We ran r2SCAN+U on CrGeO4 [Cmmm] and found that its average volume per atom is 9.5 Å3/atom. We ran DFT-HSE06 on RuMn2Ba3O9 [R-3m] and found that its calculated bandgap energy is 1.35 eV. When a (101)-oriented surface of β-tin Ge [I41/amd] is calculated with DFT-r2SCAN, the work function φ is 4.76 eV. When Ge (Fd-3m) is measured, the work function is 4.7 eV (photoelectric). When a (111)-oriented surface of antiperovskite BiCa3N (against: InP) is calculated with r2SCAN+rVV10, the E_vac − E_VBM (semilocal DFT) is 3.71 eV and the electron affinity χ from a semilocal functional is 3.02 eV.